First-principles data

We ran DFT-PBEsol on ordered Hg0.5Zn0.5Te [#156] and found that its lattice constant a is 4.435 Å, its lattice constant c is 7.326 Å, its density is 6.936 g/cm³, its mean distance to the nearest neighbour is 2.685 Å and its shortest distance between two atoms is 2.636 Å.